HSE (25% exact exchange in Si, 33% in Ge) defect energies with mass action predicts that silicon–germanium with 10% germanium content, grown at 700 °C and doped with gallium to 10^20.1 atoms/cm³ has a log10 p (cm^-3) of 20.10 and a dopant supersaturation of 0.388 eV.
Our DFT code (r²SCAN) gives annealed Ga-doped Ge (Ga content 10^20 cm⁻³, growth temperature 600 °C, hydrogen pressure during growth 10^−1 bar, annealing temperature 300 °C) a log10 p (cm^-3) of 20.00, an acceptor level EA of 0.00847 eV and a dopant supersaturation of -0.490 eV.
VASP (PBEsol) predicts that BAs:Be,O ([Be] = 10^18 cm⁻³, [O] = 10^16 cm⁻³) grown at 900 °C with anion share 1 has a log10 p (cm^-3) of 17.86, an acceptor level EA of 0.0454 eV and a dopant supersaturation of 2.34 eV.
Our DFT code (r²SCAN) gives annealed B-doped Si (B content 10^19.3 cm⁻³, growth temperature 1200 °C, hydrogen pressure during growth 10^0 bar, annealing temperature 600 °C) a log10 p (cm^-3) of 19.30, an acceptor level EA of 0.0274 eV, a log₁₀(solubility/cm⁻³) of 20.15 and a dopant supersaturation of -0.333 eV.